Simulation summary

Q: What does r²SCAN+U give for Nb₂CeK₃O₈ [P3̄m1]?
A: The volume is 19 Å³/atom.

Task: estimate the r²SCAN+rVV10 result for PaCeRb₂Se₄ [P2/m].
Answer: mean Bader charge (Rb) 0.78 e, mean Bader charge (Ce) 1.75 e, mean Bader charge (Pa) 1.95 e and mean Bader charge (Se) -1.32 e

Q: What does HSE give for In(SeO4)F [C2/m]?
A: The calculated least direct gap is 4.60 eV and the calculated band gap with spin-orbit coupling is 4.60 eV.

Task: estimate the HSE result for Pa₂TlNa₃Te₆ [C2/m].
Answer: calculated band gap 1.1 eV

Q: What does r²SCAN shifted to the HSE06 gap give for LiO₃ [Imm2]?
A: The refractive index at long wavelengths is 1.83, the electronic permittivity is 3.33, the refractive index at 589 nm is 1.94, the birefringence at long wavelengths is 0.544, the birefringence at 589 nm is 0.641 and the Abbe number is 7.2.

Q: What does r²SCAN give for NaPbGaF6 [P312]?
A: The nearest neighbours (Ga–F) is 1.90 Å, the nearest neighbours (Na–F) is 2.24 Å and the nearest neighbours (Pb–F) is 2.48 Å.

Task: estimate the r²SCAN result for Rh₃BaSi₂ [Imma].
Answer: energy of formation -0.9 eV/atom

Q: What does r²SCAN+SOC give for C27H20Br2O3 [P1]?
A: The valence spin splitting is 6 meV and the conduction spin splitting is 0.00 meV.

Q: What does r²SCAN give for MgAg3Ga6 [Cmc21]?
A: The states at the Fermi level is 0.31 per eV per atom.

Task: estimate the r²SCAN result for PuCuIn5 [P4/mmm].
Answer: resistivity times mean free path along worst axis 50.7 ×10⁻¹⁶ Ω m²

Q: What does r²SCAN give for AgAu3 [Cmmm]?
A: The reflectance (450 nm) is 38 %, the reflectance (550 nm) is 69 %, the reflectance (633 nm) is 94 % and the reflectance (650 nm) is 94 %.

Q: What does r²SCAN give for Fr2AgIrF6 [Fm-3m]?
A: The volume is 18 Å³/atom.

Q: What does r²SCAN give for ThCr2Si2-type Rh₂BaAs₂?
A: The electrons per atom (filled shells, As 4p) is 3.8 and the band centre from the Fermi level (filled shells, As 4p) is -4.22 eV.

Q: What does r²SCAN give for AlYLaGe [Amm2]?
A: The states at the Fermi level per eV per atom of its element (La 5d) is 0.74, the states at the Fermi level per eV per atom of its element (La 4f) is 0.056, the states at the Fermi level per eV per atom of its element (Y 4d) is 0.78, the states at the Fermi level per eV per atom of its element (Al 3p) is 0.25, the states at the Fermi level per eV per atom of its element (Ge 4s) is 0.006 and the states at the Fermi level per eV per atom of its element (Ge 4p) is 0.11.

Task: estimate the r²SCAN+rVV10 result for La₅SrTe₈ [I4̄].
Answer: resistivity times mean free path along worst axis 53.3 ×10⁻¹⁶ Ω m²

Q: What does r²SCAN give for In₂Ba₈P [C2/m] (remark: metallic, and in good metals electrons carry most of the heat)?
A: The bulk over shear modulus is 2.24, the longitudinal sound speed is 2.21 km/s, the transverse sound speed is 1.17 km/s, the mean sound speed is 1.31 km/s, the Debye temperature is 103 K and the minimum lattice thermal conductivity is 0.18 W/(m K).

Q: What does r²SCAN give for Au₂Pd₅Y [I4/mmm]?
A: The energy of formation is -0.5 eV/atom.

Q: What does r²SCAN give for Cu₄Gd₄K₂S₉ [C2/m]?
A: The mean electron mass is 0.84 m_e.

Task: estimate the r²SCAN result for half-Heusler CoVSb.
Answer: states at the Fermi level per eV per atom of its element (V 3d) 1.73, states at the Fermi level per eV per atom of its element (Co 3d) 1.01, states at the Fermi level per eV per atom of its element (Sb 5s) 0.012 and states at the Fermi level per eV per atom of its element (Sb 5p) 0.097

Q: What does HSE give for NiTi2Te4 [C2/m]?
A: The sizes of the largest moments within atomic spheres (Ni) is 1.28 μB and the sizes of the largest moments within atomic spheres (Ti) is 0.75 μB.

Task: estimate the r²SCAN result for GaInAu₅ [P4/mmm] (remark: elastically unstable).
Answer: elastic constant (C11) 146 GPa, elastic constant (C12) 93.1 GPa, elastic constant (C13) 110 GPa, elastic constant (C33) 151 GPa, elastic constant (C44) 24.7 GPa and elastic constant (C66) -1.6 GPa

Task: estimate the r²SCAN+U+rVV10 result for MnIn2Cl2F2 [C2/m].
Answer: volume 21 Å³/atom

Q: What does r²SCAN+rVV10 give for Cs2AgYbBr6 [Fm-3m]?
A: The calculated band gap with spin-orbit coupling is 0.00 eV.

Q: What does r²SCAN give for Zr₂YCa₃N₆ [C2/m]?
A: The colour CIELAB (L*) is 60, the colour CIELAB (a*) is -3, the colour CIELAB (b*) is 9 and the colour CIELAB (C*) is 10.